Formula, Case, Method, Remark, Mean C-O bond length to the surface [Å], Mean charge of a molecule's largest adsorbed fragment from Bader analysis [e], Change in the cell's dipole moment from the uninhibited surface (positive if its positive end points outward) [e Å]
amorphous MoO3 with 4.1 OH per nm² (a model of molybdenum's native oxide), "full inhibitor layer of 3-hexyne (bound by hexyne + H* → C6H11*), 1.46 nm² cell, 2.7 molecules per nm²", r2SCAN+rVV10, one patch of a glass that a learned potential made, 1.37, 0.76, 1.28
beta-Si3N4 (0001) with 6.0 OH and 6.0 NH groups per nm², "full inhibitor layer of butanal (bound by butanal + H* → C4H9O*), 6.0 molecules per nm² in a 1.50 nm² surface cell", r2SCAN+rVV10, the slab has a lower form; this layer may not form, 1.44, 0.57, 1.14
amorphous SiO2 with 4.1 OH per nm², "inhibitor layer of 3-hexyne (bound by hexyne + H* → C6H11*), 1.45 nm² cell, 0.7 molecules per nm²", r2SCAN+rVV10, one patch of a glass that a learned potential made; the slab has a lower form; this layer may not form, 1.39, 0.63, -0.05